Within DFT (r2SCAN), an ordered substitutional alloy with Sc occupying 1/16 of the Ru sites in Ru (space group P6₃/mmc, no. 194) (neutral Ru15Sc cell of symmetry P-6m2, in tension along [0001], other stresses relaxed) (remark: run without spin, though a magnetic state lies lower at the highest stress) is found to have a true stress at 15% tensile strain of 30.9 GPa and a true stress at 17.5% tensile strain of 30.3 GPa.